| compound | symmetry | method | shear modulus [GPa] | Young's modulus [GPa] |
|---|---|---|---|---|
| chalcopyrite MgSnAs2 | - | r2SCAN meta-GGA | 25 | 65 |
| cubic Pt3Si | Pm-3m, #221 | r2SCAN meta-GGA | 68 | 187 |